compound	case	theory	remark	share of the named motion in the band [%]
OH-terminated amorphous SiO₂ (4.1 OH nm⁻²)	band of the bend of OH bonded to Si (mixed with the Si-O stretch of OH bonded to Si; motion of the slab's own bonds; one mode per cell) at the reacting site after the step O-H* + Si2Cl6 → O-Si(SiCl3)Cl2* + HCl (SiCl3 = trichlorosilyl), in-plane cell area of 1.5 nm²	r2SCAN+rVV10	one small patch, and a learned potential made the glass; the product may have lower forms	42
otherwise H-passivated (110) surface of Si	band of the bend of SiH bonded to three Si (mixed with the bend of H bonded to Ge and Si; 2 modes per cell) at the reacting site after the step GeH3* → GeH* + H2(g) (at two bonded surface atoms (Si-GeH3 and Si-H)), in-plane cell area of 1.3 nm²	r2SCAN+rVV10	the product may have lower forms	70